Relaxed structures from a DFT study of interstitial Li at the threading edge (a-type) dislocation in SiC (P63mc)

They can include metastable forms and reference structures, such as a clean host or a free molecule. Learned potentials proposed many of the starting structures, and made any amorphous part.

The defect in the dipole's cell (C240LiSi240, charge -1), relaxed in r2SCAN:
481
Lattice="13.9724 -16.1839 0.0157 16.7774 16.1839 -0.0009 0 0 10.0766" pbc="T T T"
Si 16.602 -11.301 0.014
Si 15.106 -8.578 0.012
Si 18.229 -8.57 0.014
Si 21.328 -8.543 0.017
Si 7.482 -5.974 0.006
Si 10.501 -5.94 0.009
Si 13.531 -5.884 0.01
Si 16.624 -5.831 0.013
Si 19.752 -5.739 0.021
Si 22.879 -5.741 0.015
Si 3.006 -3.267 0.009
Si 8.903 -3.332 0.012
Si 11.853 -3.199 0.013
Si 14.901 -3.141 0.014
Si 24.565 -3.052 0.023
Si 18.04 -3.04 0.025
Si 21.318 -2.916 0.026
Si 9.947 -0.525 0.012
Si 12.959 -0.446 0.012
Si 16.01 -0.379 0.023
Si 26.493 -0.406 0.017
Si 29.59 -0.439 0.015
Si 23.328 -0.298 0.04
Si 19.114 -0.228 0.027
Si 4.041 2.112 0.013
Si 7.645 2.097 0.027
Si 10.848 2.24 0.008
Si 9.005 4.911 0.006
Si 12.126 4.994 0.003
Si 10.472 7.686 0.002
Si 18.167 10.349 0.003
Si 12.039 10.407 0.001
Si 15.128 10.397 0.001
Si 16.806 13.049 0.004
Si 13.739 13.08 0.003
Si 4.807 -0.769 0.079
Si 7.113 -0.803 0.115
C 22.578 2.492 1.842
C 19.672 2.654 1.812
C 14.831 -13.964 1.903
C 10.409 -11.257 1.891
C 13.482 -11.276 1.901
C 16.618 -11.31 1.912
C 8.989 -8.597 1.884
C 12.029 -8.608 1.896
C 15.11 -8.587 1.905
C 18.228 -8.565 1.913
C 21.329 -8.546 1.915
C 7.481 -6.008 1.878
C 10.5 -5.966 1.89
C 13.528 -5.904 1.901
C 16.619 -5.839 1.908
C 22.903 -5.772 1.911
C 19.759 -5.732 1.922
C 5.957 -3.47 1.853
C 8.909 -3.369 1.887
C 3.022 -3.259 1.89
C 11.853 -3.226 1.901
C 14.889 -3.161 1.907
C 24.615 -3.084 1.918
C 18.03 -3.039 1.923
C 21.401 -2.985 1.917
C 7.303 -0.766 1.937
C 4.679 -0.677 1.929
C 1.836 -0.49 1.878
C 10.036 -0.548 1.891
C 12.973 -0.457 1.897
C 15.992 -0.384 1.907
C 26.541 -0.416 1.9
C 29.593 -0.442 1.9
C 23.454 -0.329 1.909
C 18.982 -0.097 1.906
C 4.094 2.102 1.9
C 7.497 2.056 1.909
C 10.774 2.211 1.899
C 28.494 2.249 1.897
C 13.879 2.299 1.89
C 25.458 2.296 1.893
C 16.83 2.426 1.869
C 5.812 4.815 1.898
C 8.973 4.882 1.906
C 12.101 4.971 1.896
C 15.15 5.047 1.884
C 24.176 5.024 1.876
C 18.141 5.135 1.874
C 21.173 5.151 1.872
C 10.469 7.664 1.897
C 13.558 7.701 1.891
C 16.603 7.73 1.884
C 19.645 7.702 1.878
C 22.719 7.654 1.876
C 21.198 10.221 1.876
C 18.174 10.338 1.885
C 12.054 10.384 1.893
C 15.134 10.382 1.889
C 16.816 13.036 1.89
C 13.763 13.064 1.893
C 20.456 -0.037 2.324
Si 21.052 1.638 2.309
Si 13.193 -14.859 2.53
Si 11.903 -12.164 2.527
Si 15.006 -12.182 2.527
Si 10.488 -9.497 2.526
Si 13.557 -9.494 2.529
Si 16.665 -9.49 2.531
Si 19.784 -9.508 2.532
Si 8.996 -6.862 2.525
Si 5.944 -6.816 2.523
Si 12.027 -6.839 2.528
Si 15.095 -6.781 2.532
Si 18.215 -6.708 2.536
Si 21.326 -6.681 2.539
Si 7.454 -4.293 2.518
Si 4.448 -4.245 2.517
Si 10.423 -4.215 2.526
Si 13.416 -4.115 2.531
Si 16.518 -4.023 2.54
Si 26.134 -4.008 2.541
Si 5.98 -1.768 2.514
Si 8.732 -1.625 2.524
Si 3.192 -1.498 2.537
Si 11.576 -1.438 2.527
Si 14.568 -1.369 2.532
Si 24.915 -1.298 2.54
Si 28.005 -1.344 2.535
Si 5.697 0.986 2.476
Si 9.285 1.173 2.51
Si 2.358 1.26 2.509
Si 12.444 1.318 2.52
Si 15.479 1.393 2.523
Si 23.881 1.42 2.526
Si 26.897 1.351 2.528
Si 18.368 1.606 2.509
Si 4.2 3.918 2.505
Si 7.415 3.894 2.505
Si 10.592 4.015 2.515
Si 13.682 4.088 2.519
Si 25.625 4.063 2.522
Si 16.69 4.179 2.518
Si 22.633 4.218 2.512
Si 19.666 4.314 2.514
Si 8.926 6.72 2.521
Si 12.034 6.773 2.521
Si 15.095 6.816 2.52
Si 24.222 6.758 2.519
Si 18.119 6.856 2.519
Si 21.176 6.858 2.52
Si 19.661 9.422 2.522
Si 10.479 9.485 2.523
Si 13.583 9.486 2.521
Si 16.635 9.479 2.522
Si 18.266 12.085 2.524
Si 15.254 12.151 2.522
Si 17.063 14.81 2.519
Si 22.963 -3.949 2.556
Si 19.74 -3.845 2.558
Si 17.664 -1.24 2.559
Si 21.824 -1.228 2.633
C 5.958 -1.857 4.331
C 13.232 -14.862 4.43
C 11.922 -12.171 4.423
C 15.022 -12.185 4.427
C 10.494 -9.508 4.417
C 13.564 -9.502 4.425
C 16.669 -9.493 4.433
C 19.786 -9.523 4.441
C 8.996 -6.876 4.408
C 12.024 -6.853 4.42
C 5.942 -6.823 4.403
C 15.087 -6.792 4.432
C 18.214 -6.715 4.442
C 21.324 -6.696 4.446
C 4.442 -4.273 4.39
C 7.454 -4.324 4.394
C 10.416 -4.242 4.409
C 13.389 -4.133 4.426
C 16.49 -4.042 4.441
C 26.167 -4.02 4.44
C 8.755 -1.701 4.404
C 3.236 -1.519 4.411
C 11.526 -1.466 4.422
C 14.497 -1.39 4.425
C 28.079 -1.355 4.43
C 17.546 -1.283 4.438
C 22.114 -1.342 4.42
C 25.041 -1.304 4.429
Li 21.036 0.294 4.438
C 5.641 1.061 4.419
C 9.262 1.174 4.427
C 2.393 1.264 4.42
C 12.4 1.309 4.424
C 26.916 1.348 4.423
C 15.459 1.374 4.42
C 23.824 1.414 4.415
C 18.411 1.605 4.393
C 4.203 3.926 4.415
C 7.407 3.867 4.42
C 10.579 4.004 4.42
C 13.669 4.071 4.418
C 25.635 4.053 4.415
C 16.679 4.167 4.412
C 22.63 4.211 4.389
C 19.691 4.268 4.39
C 8.921 6.704 4.424
C 12.034 6.758 4.421
C 15.095 6.805 4.414
C 18.127 6.834 4.403
C 24.221 6.75 4.406
C 21.173 6.86 4.397
C 19.659 9.413 4.4
C 10.493 9.462 4.428
C 13.596 9.475 4.419
C 16.647 9.466 4.409
C 15.285 12.139 4.414
C 18.286 12.075 4.403
C 17.12 14.795 4.415
C 22.993 -4.002 4.463
C 19.735 -3.824 4.459
Si 10.418 -11.27 5.046
Si 13.494 -11.284 5.047
Si 16.624 -11.312 5.045
Si 8.988 -8.61 5.044
Si 12.031 -8.619 5.047
Si 15.111 -8.593 5.048
Si 7.477 -6.027 5.044
Si 10.494 -5.984 5.047
Si 13.517 -5.915 5.049
Si 5.953 -3.516 5.048
Si 3.046 -3.275 5.037
Si 11.823 -3.242 5.047
Si 24.641 -3.083 5.048
Si 4.792 -0.693 5.005
Si 23.541 -0.402 5.041
Si 7.496 2.018 5.044
Si 4.094 2.116 5.026
Si 10.759 2.206 5.043
Si 28.512 2.24 5.049
Si 13.87 2.278 5.046
Si 25.438 2.284 5.047
Si 16.865 2.405 5.046
Si 19.868 2.531 5.048
Si 5.812 4.806 5.035
Si 8.968 4.863 5.032
Si 12.097 4.956 5.038
Si 15.148 5.031 5.041
Si 24.174 5.009 5.04
Si 18.158 5.09 5.037
Si 21.167 5.144 5.029
Si 22.714 7.644 5.041
Si 10.474 7.651 5.039
Si 13.563 7.69 5.04
Si 16.613 7.71 5.039
Si 19.643 7.693 5.038
Si 21.194 10.207 5.041
Si 18.183 10.329 5.038
Si 12.067 10.377 5.041
Si 15.15 10.371 5.04
Si 16.849 13.027 5.039
Si 13.799 13.058 5.038
Si 14.856 -13.969 5.05
Si 18.231 -8.569 5.051
Si 21.328 -8.551 5.053
Si 16.609 -5.847 5.053
Si 22.915 -5.79 5.06
Si 19.762 -5.722 5.053
Si 8.898 -3.422 5.052
Si 14.854 -3.169 5.05
Si 17.995 -3.041 5.057
Si 21.473 -2.924 5.08
Si 7.273 -1.023 5.103
Si 9.963 -0.564 5.068
Si 1.912 -0.499 5.06
Si 12.905 -0.473 5.053
Si 29.657 -0.453 5.058
Si 15.92 -0.41 5.052
Si 26.614 -0.429 5.052
Si 18.88 -0.129 5.086
Si 22.437 2.49 5.051
C 14.851 -13.966 6.944
C 10.422 -11.252 6.932
C 13.49 -11.272 6.937
C 16.617 -11.307 6.94
C 8.995 -8.582 6.924
C 12.03 -8.6 6.934
C 15.108 -8.587 6.942
C 7.481 -5.996 6.918
C 10.491 -5.949 6.928
C 13.517 -5.899 6.939
C 5.952 -3.495 6.909
C 8.869 -3.35 6.918
C 3.038 -3.274 6.907
C 11.813 -3.22 6.932
C 14.858 -3.165 6.942
C 5.131 -0.78 6.879
C 6.77 -0.806 6.892
C 2.033 -0.504 6.942
C 9.801 -0.549 6.945
C 12.858 -0.466 6.941
C 15.88 -0.41 6.94
C 26.603 -0.418 6.945
C 29.677 -0.448 6.946
C 23.563 -0.343 6.928
C 4.097 2.116 6.93
C 7.58 2.09 6.941
C 10.793 2.227 6.939
C 28.521 2.246 6.938
C 13.874 2.293 6.935
C 25.489 2.295 6.929
C 16.862 2.361 6.929
C 22.596 2.545 6.904
C 19.741 2.584 6.907
C 5.823 4.796 6.937
C 8.991 4.898 6.928
C 12.107 4.982 6.931
C 15.16 5.035 6.927
C 18.156 5.123 6.911
C 24.188 5.051 6.916
C 21.173 5.18 6.899
C 10.468 7.676 6.935
C 13.564 7.705 6.93
C 16.61 7.73 6.921
C 19.642 7.718 6.913
C 22.718 7.676 6.916
C 21.193 10.229 6.914
C 18.179 10.344 6.918
C 12.052 10.395 6.935
C 15.143 10.388 6.927
C 16.845 13.038 6.923
C 13.777 13.068 6.928
C 18.229 -8.577 6.95
C 21.329 -8.552 6.953
C 16.611 -5.849 6.951
C 19.75 -5.742 6.955
C 22.88 -5.748 6.962
C 17.997 -3.072 6.957
C 24.597 -3.066 6.951
C 21.315 -2.875 6.981
C 18.835 -0.308 6.991
Si 4.578 -2.488 7.549
Si 22.311 0.827 7.529
Si 20.078 0.878 7.531
Si 18.241 3.388 7.547
Si 13.338 -13.051 7.569
Si 16.509 -13.109 7.573
Si 11.975 -10.372 7.567
Si 15.071 -10.389 7.569
Si 18.221 -10.429 7.571
Si 8.948 -10.318 7.563
Si 7.483 -7.711 7.564
Si 10.513 -7.705 7.566
Si 13.56 -7.69 7.568
Si 16.657 -7.667 7.571
Si 19.773 -7.607 7.573
Si 22.874 -7.591 7.578
Si 5.954 -5.178 7.565
Si 8.96 -5.095 7.57
Si 11.965 -5.005 7.567
Si 15.023 -4.962 7.569
Si 18.134 -4.88 7.572
Si 24.483 -4.865 7.573
Si 21.31 -4.769 7.579
Si 7.342 -2.545 7.572
Si 10.246 -2.33 7.568
Si 13.257 -2.255 7.567
Si 16.329 -2.188 7.572
Si 26.248 -2.192 7.572
Si 23.068 -2.084 7.581
Si 19.488 -2.045 7.582
Si 3.752 0.343 7.569
Si 8.088 0.337 7.59
Si 0.554 0.447 7.563
Si 11.232 0.45 7.574
Si 14.289 0.51 7.57
Si 25.148 0.527 7.576
Si 28.201 0.476 7.575
Si 17.277 0.581 7.59
Si 5.832 2.929 7.573
Si 9.124 3.091 7.562
Si 12.28 3.19 7.563
Si 27.047 3.165 7.565
Si 15.322 3.255 7.561
Si 24.105 3.318 7.554
Si 21.176 3.488 7.566
Si 7.384 5.774 7.558
Si 10.519 5.859 7.559
Si 13.612 5.918 7.56
Si 16.638 5.976 7.556
Si 19.65 6 7.557
Si 22.703 5.961 7.56
Si 21.183 8.517 7.56
Si 12.017 8.597 7.56
Si 15.093 8.616 7.559
Si 18.136 8.6 7.558
Si 19.724 11.165 7.558
Si 13.628 11.289 7.558
Si 16.698 11.269 7.558
Si 18.42 13.907 7.558
Si 15.375 13.963 7.557
C 8.939 -10.31 9.446
C 7.487 -7.693 9.443
C 5.958 -5.147 9.437
C 4.521 -2.474 9.432
C 7.399 -2.504 9.437
C 3.564 0.371 9.438
C 8.283 0.376 9.445
C 20.389 0.908 9.422
C 22.023 0.853 9.419
C 15.35 3.282 9.445
C 24.084 3.327 9.426
C 18.267 3.409 9.41
C 21.188 3.543 9.418
C 16.645 5.99 9.442
C 19.653 6.022 9.435
C 22.711 5.982 9.435
C 21.189 8.53 9.441
C 18.132 8.61 9.445
C 19.711 11.172 9.448
C 18.371 13.918 9.449
C 14.431 -15.723 9.463
C 16.481 -13.1 9.476
C 13.305 -13.039 9.465
C 11.962 -10.363 9.46
C 15.06 -10.382 9.471
C 18.22 -10.433 9.478
C 10.515 -7.696 9.454
C 13.561 -7.68 9.466
C 16.66 -7.663 9.474
C 19.771 -7.604 9.481
C 22.873 -7.591 9.48
C 8.977 -5.077 9.452
C 11.98 -4.988 9.462
C 15.039 -4.949 9.469
C 18.147 -4.87 9.48
C 24.471 -4.859 9.476
C 21.31 -4.782 9.484
C 10.297 -2.306 9.457
C 13.307 -2.238 9.465
C 16.383 -2.176 9.476
C 26.202 -2.186 9.473
C 19.568 -2.05 9.507
C 23.019 -2.089 9.487
C 11.338 0.475 9.455
C 14.378 0.534 9.462
C 25.024 0.549 9.467
C 28.122 0.489 9.465
C 17.407 0.633 9.468
C 5.835 2.886 9.47
C 9.153 3.107 9.47
C 12.314 3.209 9.46
C 27.016 3.18 9.455
C 7.383 5.773 9.466
C 10.527 5.869 9.463
C 13.62 5.933 9.454
C 12.013 8.605 9.458
C 15.089 8.626 9.451
C 13.611 11.297 9.455
C 16.682 11.279 9.452
C 15.329 13.971 9.453
Si 22.553 2.531 10.042
Si 19.785 2.591 10.035
Si 14.802 -13.961 10.09
Si 13.471 -11.265 10.087
Si 10.403 -11.243 10.083
Si 8.989 -8.574 10.082
Si 12.027 -8.591 10.085
Si 5.952 -3.432 10.067
Si 1.901 -0.493 10.072
Si 13.93 2.309 10.08
Si 25.441 2.306 10.086
Si 28.473 2.253 10.087
Si 16.913 2.392 10.072
Si 5.823 4.796 10.075
Si 15.177 5.049 10.075
Si 18.171 5.13 10.074
Si 24.173 5.052 10.076
Si 21.175 5.203 10.082
Si 13.564 7.716 10.077
Si 16.61 7.736 10.077
Si 19.644 7.73 10.079
Si 22.722 7.686 10.079
Si 21.197 10.249 10.08

The defect in the dipole's cell (C240LiSi240, charge -2, net moment 1 μB), relaxed in r2SCAN:
481
Lattice="13.9724 -16.1839 0.0157 16.7774 16.1839 -0.0009 0 0 10.0766" pbc="T T T"
Si 19.751 -5.747 0.016
Si 3.002 -3.275 0.005
Si 8.896 -3.33 0.009
Si 11.845 -3.195 0.009
Si 14.891 -3.14 0.011
Si 18.029 -3.045 0.022
Si 24.557 -3.037 0.024
Si 9.934 -0.521 0.007
Si 12.946 -0.442 0.009
Si 16.003 -0.38 0.024
Si 26.508 -0.392 0.016
Si 4.052 2.11 0.008
Si 7.644 2.1 0.021
Si 10.842 2.245 0.003
Si 21.186 5.183 0.01
Si 21.305 -2.946 0.06
Si 4.799 -0.777 0.076
Si 7.101 -0.803 0.111
Si 19.152 -0.267 0.101
Si 23.37 -0.275 0.072
C 5.95 -3.478 1.849
C 14.856 -13.965 1.896
C 13.503 -11.271 1.894
C 16.629 -11.316 1.905
C 10.443 -11.234 1.885
C 9 -8.587 1.882
C 12.04 -8.598 1.891
C 15.114 -8.589 1.898
C 18.223 -8.58 1.904
C 21.328 -8.549 1.906
C 7.479 -6.01 1.877
C 10.498 -5.958 1.887
C 13.523 -5.903 1.895
C 16.606 -5.851 1.899
C 19.728 -5.771 1.914
C 22.9 -5.775 1.906
C 8.895 -3.362 1.885
C 3.017 -3.27 1.887
C 11.838 -3.221 1.898
C 14.867 -3.165 1.903
C 17.994 -3.062 1.914
C 21.318 -3.125 1.876
C 24.597 -3.065 1.911
C 7.278 -0.758 1.938
C 4.669 -0.688 1.925
C 1.842 -0.495 1.872
C 10.012 -0.541 1.885
C 12.938 -0.453 1.892
C 15.926 -0.39 1.904
C 26.588 -0.404 1.896
C 29.615 -0.441 1.893
C 23.62 -0.197 1.864
C 18.85 -0.132 1.907
C 4.113 2.093 1.894
C 7.504 2.057 1.903
C 10.768 2.217 1.894
C 13.868 2.301 1.888
C 25.534 2.348 1.878
C 28.536 2.26 1.886
C 16.835 2.41 1.877
C 22.628 2.52 1.853
C 19.731 2.573 1.852
C 5.818 4.812 1.89
C 8.974 4.885 1.9
C 12.099 4.974 1.892
C 15.15 5.042 1.886
C 24.205 5.043 1.875
C 18.153 5.108 1.879
C 21.183 5.135 1.881
C 22.722 7.648 1.878
C 10.469 7.666 1.891
C 13.558 7.701 1.888
C 16.607 7.717 1.884
C 19.647 7.689 1.88
C 21.195 10.212 1.875
C 18.173 10.327 1.883
C 12.05 10.391 1.887
C 15.134 10.376 1.885
C 16.816 13.029 1.886
C 13.763 13.063 1.887
Li 21.842 -1.178 2.381
Si 13.221 -14.859 2.521
Si 11.927 -12.157 2.52
Si 15.022 -12.184 2.52
Si 10.504 -9.485 2.522
Si 13.566 -9.491 2.523
Si 16.669 -9.497 2.523
Si 19.786 -9.508 2.522
Si 8.998 -6.858 2.523
Si 5.943 -6.823 2.522
Si 12.027 -6.833 2.524
Si 15.09 -6.784 2.524
Si 18.206 -6.724 2.523
Si 21.317 -6.676 2.523
Si 4.442 -4.256 2.515
Si 7.447 -4.297 2.516
Si 10.412 -4.209 2.523
Si 13.401 -4.117 2.526
Si 16.502 -4.036 2.528
Si 26.113 -3.993 2.53
Si 19.744 -3.861 2.525
Si 22.891 -3.906 2.523
Si 5.966 -1.779 2.511
Si 8.711 -1.616 2.522
Si 3.187 -1.51 2.532
Si 11.549 -1.435 2.523
Si 14.524 -1.374 2.525
Si 17.606 -1.267 2.533
Si 24.91 -1.261 2.517
Si 28.023 -1.341 2.525
Si 5.725 0.964 2.466
Si 9.281 1.183 2.505
Si 2.377 1.253 2.501
Si 12.43 1.322 2.516
Si 15.463 1.389 2.521
Si 26.941 1.364 2.516
Si 18.379 1.544 2.505
Si 23.977 1.461 2.498
Si 21.162 1.656 2.524
Si 4.212 3.912 2.497
Si 7.419 3.896 2.498
Si 10.589 4.021 2.51
Si 13.677 4.089 2.517
Si 25.666 4.088 2.515
Si 16.691 4.162 2.518
Si 22.668 4.224 2.519
Si 19.682 4.271 2.517
Si 8.925 6.726 2.512
Si 12.03 6.778 2.516
Si 15.093 6.812 2.519
Si 18.124 6.837 2.52
Si 21.179 6.841 2.523
Si 24.236 6.766 2.519
Si 19.66 9.409 2.521
Si 10.468 9.496 2.511
Si 13.576 9.49 2.516
Si 16.633 9.469 2.52
Si 15.248 12.148 2.517
Si 18.261 12.075 2.52
Si 17.07 14.804 2.514
C 5.948 -1.867 4.327
Si 20.791 -0.061 4.299
C 13.27 -14.864 4.422
C 11.947 -12.165 4.416
C 15.038 -12.186 4.42
C 10.508 -9.496 4.413
C 13.571 -9.499 4.419
C 16.673 -9.496 4.426
C 19.787 -9.52 4.432
C 8.998 -6.869 4.406
C 5.94 -6.831 4.402
C 12.021 -6.848 4.415
C 15.08 -6.796 4.425
C 18.204 -6.719 4.432
C 21.32 -6.683 4.434
C 4.438 -4.283 4.388
C 7.448 -4.327 4.392
C 10.405 -4.236 4.406
C 13.373 -4.136 4.421
C 16.469 -4.053 4.433
C 22.987 -3.959 4.446
C 26.167 -4.019 4.432
C 19.717 -3.818 4.444
C 8.735 -1.693 4.402
C 3.23 -1.532 4.406
C 11.5 -1.463 4.417
C 14.451 -1.4 4.421
C 28.087 -1.358 4.421
C 17.466 -1.304 4.427
C 25.038 -1.311 4.418
C 5.662 1.048 4.413
C 9.25 1.18 4.423
C 2.414 1.257 4.413
C 12.369 1.311 4.422
C 15.392 1.373 4.423
C 23.995 1.435 4.406
C 26.991 1.352 4.414
C 18.287 1.588 4.417
C 21.143 1.737 4.388
C 4.214 3.921 4.408
C 7.408 3.869 4.413
C 10.573 4.009 4.415
C 13.654 4.075 4.417
C 25.673 4.072 4.411
C 16.663 4.163 4.416
C 22.677 4.224 4.4
C 19.659 4.287 4.398
C 8.918 6.711 4.417
C 12.028 6.765 4.416
C 15.089 6.805 4.414
C 18.117 6.837 4.405
C 21.177 6.838 4.401
C 24.238 6.764 4.406
C 19.659 9.4 4.4
C 10.486 9.476 4.418
C 13.592 9.476 4.414
C 16.642 9.463 4.407
C 15.284 12.136 4.409
C 18.283 12.064 4.4
C 17.124 14.788 4.409
C 22.024 -1.235 4.557
Si 14.879 -13.971 5.043
Si 10.444 -11.258 5.041
Si 13.51 -11.281 5.04
Si 16.634 -11.315 5.037
Si 8.999 -8.601 5.042
Si 12.039 -8.612 5.042
Si 15.114 -8.594 5.042
Si 18.231 -8.568 5.043
Si 21.327 -8.539 5.043
Si 7.475 -6.031 5.042
Si 10.492 -5.978 5.043
Si 13.513 -5.915 5.044
Si 16.602 -5.853 5.046
Si 22.91 -5.761 5.044
Si 19.752 -5.716 5.04
Si 5.946 -3.522 5.046
Si 8.886 -3.417 5.048
Si 3.041 -3.285 5.034
Si 11.811 -3.239 5.043
Si 14.837 -3.176 5.044
Si 17.973 -3.057 5.05
Si 24.649 -3.075 5.041
Si 4.782 -0.705 5
Si 12.876 -0.471 5.05
Si 15.853 -0.411 5.049
Si 23.582 -0.352 5.026
Si 26.623 -0.426 5.039
Si 7.497 2.02 5.038
Si 4.108 2.109 5.019
Si 10.744 2.211 5.039
Si 28.555 2.241 5.042
Si 13.832 2.282 5.045
Si 25.531 2.293 5.04
Si 22.639 2.483 5.041
Si 5.817 4.809 5.028
Si 8.965 4.871 5.026
Si 12.088 4.964 5.035
Si 15.136 5.031 5.041
Si 24.207 5.025 5.04
Si 18.14 5.101 5.042
Si 21.18 5.111 5.033
Si 22.718 7.634 5.04
Si 10.468 7.664 5.032
Si 13.558 7.694 5.037
Si 16.606 7.71 5.039
Si 19.646 7.677 5.039
Si 21.192 10.196 5.04
Si 18.182 10.319 5.036
Si 12.063 10.383 5.034
Si 15.146 10.371 5.036
Si 16.847 13.021 5.034
Si 13.798 13.059 5.031
Si 21.465 -2.925 5.059
Si 7.252 -1.01 5.094
Si 9.945 -0.559 5.064
Si 1.913 -0.505 5.055
Si 29.664 -0.454 5.05
Si 18.7 -0.126 5.073
Si 16.787 2.402 5.059
Si 19.694 2.573 5.051
C 14.871 -13.965 6.938
C 13.507 -11.268 6.93
C 16.627 -11.308 6.933
C 10.445 -11.24 6.926
C 9.005 -8.576 6.922
C 12.039 -8.592 6.929
C 15.113 -8.586 6.935
C 18.229 -8.578 6.941
C 21.329 -8.548 6.943
C 7.48 -5.998 6.917
C 10.49 -5.944 6.925
C 13.515 -5.895 6.934
C 16.606 -5.849 6.944
C 19.741 -5.746 6.94
C 22.881 -5.742 6.945
C 5.947 -3.5 6.907
C 3.035 -3.282 6.904
C 8.862 -3.348 6.915
C 11.805 -3.216 6.927
C 14.848 -3.163 6.936
C 17.984 -3.071 6.95
C 24.6 -3.059 6.946
C 5.125 -0.786 6.874
C 6.762 -0.808 6.889
C 2.038 -0.509 6.937
C 9.79 -0.545 6.941
C 12.845 -0.461 6.936
C 15.871 -0.405 6.938
C 26.623 -0.412 6.93
C 29.69 -0.448 6.938
C 18.854 -0.3 6.948
C 23.593 -0.323 6.925
C 4.108 2.113 6.923
C 7.579 2.091 6.935
C 10.784 2.232 6.935
C 13.86 2.298 6.936
C 25.533 2.315 6.923
C 28.552 2.253 6.93
C 16.847 2.366 6.943
C 22.633 2.543 6.901
C 19.738 2.573 6.912
C 5.827 4.797 6.929
C 8.989 4.902 6.922
C 12.103 4.986 6.928
C 15.156 5.035 6.929
C 18.154 5.114 6.921
C 24.209 5.058 6.918
C 21.181 5.169 6.903
C 10.467 7.681 6.928
C 13.562 7.706 6.927
C 16.609 7.725 6.922
C 19.644 7.706 6.915
C 22.722 7.669 6.916
C 21.192 10.22 6.913
C 18.178 10.335 6.916
C 12.051 10.399 6.929
C 15.142 10.386 6.924
C 16.845 13.033 6.918
C 13.779 13.069 6.922
C 21.309 -2.888 6.972
Si 4.572 -2.495 7.545
Si 22.337 0.833 7.546
Si 16.522 -13.109 7.566
Si 13.36 -13.046 7.563
Si 11.992 -10.365 7.562
Si 15.082 -10.387 7.562
Si 18.226 -10.427 7.563
Si 8.966 -10.314 7.563
Si 7.487 -7.715 7.563
Si 10.52 -7.701 7.563
Si 13.566 -7.686 7.563
Si 16.659 -7.667 7.565
Si 19.772 -7.605 7.563
Si 22.873 -7.582 7.569
Si 5.952 -5.184 7.563
Si 8.958 -5.094 7.567
Si 11.964 -5.001 7.563
Si 15.02 -4.96 7.564
Si 18.13 -4.882 7.567
Si 24.48 -4.856 7.569
Si 21.306 -4.777 7.57
Si 7.334 -2.544 7.568
Si 10.238 -2.326 7.564
Si 13.248 -2.251 7.563
Si 16.319 -2.191 7.569
Si 26.25 -2.183 7.568
Si 19.491 -2.061 7.579
Si 23.072 -2.069 7.589
Si 3.753 0.341 7.564
Si 8.079 0.338 7.585
Si 0.562 0.447 7.557
Si 11.22 0.455 7.57
Si 14.275 0.516 7.571
Si 25.181 0.547 7.569
Si 28.216 0.483 7.567
Si 17.269 0.59 7.599
Si 20.095 0.87 7.56
Si 5.837 2.93 7.566
Si 9.12 3.096 7.557
Si 12.271 3.195 7.562
Si 27.079 3.177 7.561
Si 15.311 3.257 7.571
Si 24.135 3.32 7.56
Si 18.244 3.378 7.569
Si 21.194 3.469 7.555
Si 7.385 5.78 7.55
Si 10.517 5.866 7.554
Si 13.609 5.921 7.559
Si 16.637 5.971 7.562
Si 19.657 5.986 7.561
Si 22.714 5.951 7.561
Si 21.185 8.506 7.56
Si 12.015 8.603 7.555
Si 15.092 8.615 7.557
Si 18.138 8.59 7.558
Si 19.722 11.156 7.556
Si 13.627 11.291 7.554
Si 16.698 11.264 7.555
Si 18.418 13.902 7.554
Si 15.376 13.963 7.552
C 8.958 -10.303 9.444
C 7.49 -7.696 9.442
C 5.956 -5.153 9.435
C 8.974 -5.076 9.45
C 4.516 -2.481 9.428
C 7.391 -2.504 9.435
C 3.567 0.369 9.432
C 8.273 0.377 9.441
C 25.068 0.577 9.44
C 20.406 0.879 9.448
C 22.049 0.856 9.435
C 27.052 3.198 9.445
C 24.108 3.333 9.429
C 18.288 3.389 9.434
C 21.2 3.524 9.419
C 16.65 5.979 9.446
C 19.661 6.009 9.44
C 22.719 5.974 9.438
C 21.191 8.522 9.441
C 15.091 8.622 9.45
C 18.135 8.6 9.445
C 19.71 11.164 9.445
C 16.683 11.274 9.449
C 18.371 13.914 9.445
C 15.333 13.972 9.447
C 14.443 -15.722 9.455
C 16.497 -13.101 9.468
C 13.33 -13.032 9.457
C 11.983 -10.352 9.453
C 15.075 -10.379 9.463
C 18.226 -10.435 9.47
C 10.523 -7.69 9.451
C 13.568 -7.674 9.46
C 16.663 -7.664 9.466
C 19.768 -7.612 9.469
C 22.874 -7.592 9.47
C 11.978 -4.983 9.458
C 15.035 -4.947 9.463
C 18.141 -4.876 9.471
C 24.468 -4.854 9.47
C 21.304 -4.808 9.453
C 10.287 -2.302 9.454
C 13.295 -2.234 9.461
C 16.367 -2.176 9.471
C 26.208 -2.176 9.468
C 19.555 -2.063 9.501
C 23.019 -2.077 9.496
C 11.326 0.479 9.45
C 14.366 0.537 9.459
C 28.145 0.499 9.456
C 17.412 0.623 9.469
C 5.841 2.885 9.464
C 9.151 3.109 9.464
C 12.309 3.212 9.458
C 15.35 3.28 9.452
C 7.386 5.773 9.457
C 10.527 5.871 9.457
C 13.621 5.932 9.453
C 12.013 8.608 9.454
C 13.612 11.298 9.45
Si 14.82 -13.96 10.082
Si 13.488 -11.261 10.081
Si 16.613 -11.303 10.084
Si 10.427 -11.233 10.079
Si 8.998 -8.571 10.081
Si 12.037 -8.585 10.081
Si 15.114 -8.576 10.082
Si 18.232 -8.573 10.083
Si 21.329 -8.54 10.084
Si 7.481 -5.978 10.081
Si 10.501 -5.936 10.082
Si 13.531 -5.881 10.082
Si 16.623 -5.833 10.083
Si 22.871 -5.737 10.088
Si 5.947 -3.437 10.064
Si 1.905 -0.497 10.067
Si 29.6 -0.436 10.086
Si 13.925 2.31 10.08
Si 25.48 2.321 10.077
Si 28.499 2.26 10.078
Si 16.921 2.379 10.08
Si 22.578 2.531 10.069
Si 19.814 2.558 10.072
Si 5.828 4.797 10.067
Si 9.005 4.915 10.076
Si 12.124 4.998 10.076
Si 15.178 5.046 10.078
Si 18.18 5.114 10.08
Si 24.192 5.053 10.078
Si 10.47 7.691 10.072
Si 13.562 7.717 10.075
Si 16.612 7.728 10.078
Si 19.648 7.717 10.08
Si 22.725 7.677 10.079
Si 21.196 10.24 10.078
Si 18.165 10.34 10.078
Si 12.033 10.414 10.072
Si 15.126 10.395 10.074
Si 16.805 13.045 10.076
Si 13.736 13.086 10.075
